* KBrCl2 (space group No. 166): DFT-r2SCAN lowest zone-centre optic mode frequency (negative when imaginary) 57.96 cm^-1, ε_∞ (isotropic average) 3.192, long-wavelength index of refraction (isotropic average) 1.787, birefringence Δn (n_e − n_o) 0.610
* Nb3Mo2Rh (space group No. 123): DFT-PBEsol lowest zone-centre optic mode frequency (negative when imaginary) 78.06 cm^-1, e-ph resistivity at room temperature (I ∥ ab) 21.16 μΩ·cm, ρ_c (phonon-limited, 300 K) 29.49 μΩ·cm, electron-phonon coupling constant λ 0.478, electronic MFP λ_e (T = 300 K) 7.917 nm